Computed values

| Compound | Case | Functional | Remark | q_Hf from Bader analysis before modification, averaged over surface Hf that will bond to 2 added F [e] | Final-state mean Bader charge of surface hafnium bonded to 2 added F [e] | avg. Hf-O back bond length, surface before modification, intact bonds, surface Hf with 2 added F [Å] | Post-modification average Hf–O back-bond distance (unbroken bonds) at surface Hf sites with 2 added F [Å] |
|---|---|---|---|---|---|---|---|
| rearranged bare monoclinic HfO2(001) after replacement of 11.4 O/nm² with 2 F each | 1.05 nm² supercell | r2SCAN+rVV10 | a rebuilt layer, which a real surface needn't reach | 2.72 | 2.77 | 2.141 | 2.123 |